At the DFT-r2SCAN level, an O atom (bonded to 1 In and 2 Ga; 3.70 Å from the defect) at an O vacancy with one H 2.6 Å away (charge -1; as H on metal; the missing O was bonded to 2 In and 1 Ga; the metals nearest to the vacant site are Ga at 1.6 Å, In at 1.9 Å, In at 2.0 Å, Ga at 3.6 Å and In at 3.7 Å) in amorphous In-Ga-O with In:Ga = 1:1 (remark: such values missed their lab check; a learned potential made the glass; metals trap two of the electrons, and in HSE06 such forms are almost never as stable as charge +1) shows an oxygen-17 quadrupolar coupling C_Q of 6.87 MHz and an asymmetry parameter of the nuclear quadrupole interaction of 0.39.

According to r2SCAN with semicore states, an O atom (bonded to 3 Ga at 1.81 to 1.97 Å) in a-In–Ga–Zn–O with cation ratio In:Ga:Zn = 1:4:1 (defect-free, quenched sample 8) (remark: such values missed their lab check; a learned potential made the glass) has an oxygen-17 quadrupolar coupling C_Q of 4.01 MHz.

According to HSE06 on r2SCAN geometries, an O atom (bonded to 2 In and 1 Ga; 2.23 Å from the defect) at an O vacancy (charge +2; the missing O was bonded to 2 Ga; nearest metals Ga at 1.6 Å, Ga at 2.7 Å, Zn at 2.8 Å, Ga at 3.1 Å and In at 3.5 Å) in a-In–Ga–Zn–O with cation ratio In:Ga:Zn = 1:3:2 (remark: such values missed their lab check; a learned potential made the glass; includes a lasting rearrangement of the glass) has an oxygen-17 quadrupolar coupling C_Q of 5.33 MHz.

At the LAK on r2SCAN geometries level, an O atom (bonded to 1 In and 2 Zn; 2.97 Å from the defect) at interstitial H (charge +1; as a hydroxyl; nearest metals Zn at 2.4 Å, In at 2.7 Å, In at 2.7 Å, Zn at 2.9 Å and Zn at 3.0 Å) in a-In–Ga–Zn–O with cation ratio In:Ga:Zn = 2:1:3 (remark: such values missed their lab check; a learned potential made the glass) shows an oxygen-17 quadrupolar coupling C_Q of 4.49 MHz.

According to LAK on r2SCAN geometries, an O atom (bonded to 3 Ga; 3.73 Å from the defect) at an O vacancy with one H 3.2 Å away (charge -1; as H on metal; the missing O was bonded to 3 Ga; the metals nearest to the vacant site are Ga at 1.6 Å, In at 1.8 Å, Ga at 2.1 Å, Ga at 3.1 Å and Ga at 3.4 Å) in amorphous In-Ga-O with In:Ga = 1:5 (remark: such values missed their lab check; a learned potential made the glass; metals trap two of the electrons, and in HSE06 such forms are almost never as stable as charge +1) has an oxygen-17 quadrupolar coupling C_Q of 6.21 MHz.

At the DFT-r2SCAN level, an O atom (bonded to 3 Ga; 2.45 Å from the defect) at an O vacancy holding one H (charge +1; as H on metal; the missing O was bonded to 3 Ga; nearest metals Ga at 1.6 Å, Ga at 2.0 Å, Ga at 3.0 Å, Ga at 3.1 Å and Zn at 3.3 Å) in amorphous Ga-Zn-O with Ga:Zn = 5:1 (remark: such values missed their lab check; a learned potential made the glass; includes a lasting rearrangement of the glass) shows an oxygen-17 quadrupolar coupling C_Q of 5.50 MHz and an asymmetry parameter of the nuclear quadrupole interaction of 0.78.

At the HSE06 on r2SCAN geometries level, an O atom (bonded to 1 In and 3 Zn; 3.05 Å from the defect) at an O vacancy holding one H (charge +1; as H on metal; the missing O was bonded to 1 In and 2 Zn; nearest metals Zn at 1.7 Å, Zn at 1.7 Å, Zn at 2.8 Å, In at 3.0 Å and In at 3.3 Å) in a-In–Ga–Zn–O with cation ratio In:Ga:Zn = 1:1:4 (remark: such values missed their lab check; a learned potential made the glass; includes a lasting rearrangement of the glass) shows an oxygen-17 quadrupolar coupling C_Q of 1.12 MHz.

At the LAK on r2SCAN geometries level, an O atom (bonded to 3 In and 1 Zn; 2.62 Å from the defect) at interstitial H (charge -1; as H on metal; nearest metals Zn at 1.6 Å, Zn at 1.9 Å, In at 2.0 Å, Zn at 2.2 Å and In at 3.4 Å) in a-In–Ga–Zn–O with cation ratio In:Ga:Zn = 5:1:6 (remark: such values missed their lab check; a learned potential made the glass; usually not the lowest form at this charge) shows an oxygen-17 quadrupolar coupling C_Q of 2.89 MHz.